Compound, Symmetry, Functional, Bulk modulus [GPa]
Na2ZnPtO4, P2/c, r2SCAN meta-GGA, 120